Calculated properties

Crystal  System  Method  in-plane ρλ product [10⁻¹⁶ Ω m²]  Product of resistivity and electron mean free path along the c direction [10⁻¹⁶ Ω m²]
β-tin  external pressure of 2 GPa  r²SCAN  8.105  9.322